First-principles data

At the LDA (VWN) level, NbPt [Pmma] (+1.6% uniaxial strain along [001], other dimensions held) shows a DOS near EF (about ±0.2 eV) of 0.885 states/eV per atom and a Fermi-surface average of vF of 3.922 10⁵ m/s. At the HSE06 level, Sr2Cu2CdO2Se2 [I4/mmm] shows an E_form of -1.42 eV/atom. At the PBEsol level, Hg4S3Te [#160] (remark: without LO-TO splitting) shows a top zone-centre optical mode of 274 cm-1. At the PET-MAD-S 1.6 (machine-learned potential) level, Al4P2AsSb [#25] shows an atomic volume of 23.2 Å³ per atom. According to PET-MAD-S 1.6 (machine-learned potential), PbSe [#11] (external pressure of 1.5 GPa) has a lowest q = 0 optical phonon frequency ν_opt (minus sign if imaginary) of 29.83 cm-1. According to r2SCAN, TaCu2In [#225] has a lowest q = 0 optical phonon frequency ν_opt (minus sign if imaginary) of 140.1 cm-1. At the rVV10 level, 1T-HfSe2 [P-3m1] (-3.6% biaxial strain in the (0001) plane) shows a lowest q = 0 optical phonon frequency ν_opt (minus sign if imaginary) of 92.01 cm-1. According to rVV10, Sn7GeAs8Se8 [#3] (external pressure of 4 GPa) (remark: without LO-TO splitting) has a top zone-centre optical mode of 271 cm-1.